Calculated properties

Within r2SCAN, a Σ19 (116)[1-10] symmetric tilt bicrystal of bcc Mo with P at the grain boundary (1.63 solutes per nm² of boundary) (remark: this method missed its lab check) is found to have a ΔE_seg of the lowest-energy segregation site vs. the most stable bulk Mo site (negative = favourable) of -2.52 eV.